Formula  Space group  System  Theory  Remark  Atomic volume [Å³/atom]
NiPt3  P4/mmm, tetragonal  -  PBEsol  not the ground state  13.9
CaCuAs  P63/mmc, hexagonal  -  PBEsol  -  19.4
HfMn2As2  I4/mmm, tetragonal  +1% biaxial strain parallel to (110)  LDA  -  14.4
AgTlMnTe2  F222, orthorhombic  -  MACE-MPA-0 (machine-learned potential)  -  29.5
ScLiIn2  P4/mmm  -  optPBE-vdW  -  21.6
Ni6Cu5Al  Immm  +2% uniaxial strain along [010]  EAM (force field)  -  11.7
C2N2O6Se2  C2/c, monoclinic  -  rVV10  -  14.1
Zr3TiO8  P-43m  -1.2% biaxial strain in the (001) plane  HSE06  -  10.7
YRu3AlSn  P6/mmm, hexagonal  -  optPBE-vdW  -  18.5
CsCuAs  C2/m, monoclinic  -1.5% biaxial strain parallel to (100)  r²SCAN+D3(BJ)  -  29.9
SrZrN2  I-42d  at 3 GPa  PBEsol  -  16.6
Hf2TaS5Te  P3m1  -  r²SCAN+rVV10  -  22.5